First-principles data

Q: What does HISS give for KRbH2I4 (I422) (remark: doubtful: it includes the strain energy of another functional's geometry)?
A: The ΔE$_{mix}$ vs. I4/mcm RbHI$_2$ and I4/mcm KHI$_2$ is 1.852 meV/atom.